Calculated properties

We ran HSE06 hybrid DFT on Ag2Ga2Se3S (C2) and found that its computed E<sub>g</sub>^dir is 1.76 eV and its computed band gap with SOC is 1.73 eV. When orthorhombic CrCa<sub>2</sub>O<sub>4</sub> (Pbca, no. 61) is calculated with r2SCAN+U, the computed E<sub>g</sub>^dir is 0.85 eV. We ran HSE06 hybrid DFT on orthorhombic ZnCd<sub>2</sub>S<sub>3</sub> (Imm2, no. 44) and found that its computed E<sub>g</sub>^dir is 2.37 eV and its computed band gap with SOC is 2.36 eV. We ran HSE06 hybrid DFT on monoclinic Ru<sub>3</sub>ZrSr<sub>4</sub>O<sub>12</sub> (C2/m, no. 12) and found that its computed E<sub>g</sub>^dir is 1.52 eV.